Q: What does r²SCAN-D4//ωB97X-D3(BJ) give for the electron-impact fragmentation of CuCl(PF$_{3}$) gas into the cation Cu(PF$_{3}$)⁺ and the atomic anion Cl⁻ (remark: not checked against measurements)?
A: The thermochemical threshold at 0 K is 8.23 eV.

Q: What does ωB97M-V//ωB97X-D3(BJ) give for the gas-phase dissociative electron attachment e⁻ + Pd(allyl)(NH2) → Pd(allyl)⁻ (rearranged) + NH2 (remark: not checked against measurements)?
A: The thermochemical threshold at 0 K is 1.94 eV.

Task: estimate the CCSD(T)//ωB97X-D3(BJ) result for the gas-phase dissociative ionization e⁻ + SnMeCl → SnMe + Cl⁺ + 2 e⁻ (remark: not checked against measurements).
Answer: thermochemical threshold at 0 K 16.86 eV

Q: What does r²SCAN-D4//ωB97X-D3(BJ) give for dissociative ionization of gaseous TeI by electron impact to form Te⁺ + I + 2 e⁻ (remark: not checked against measurements)?
A: The thermochemical threshold at 0 K is 10.92 eV.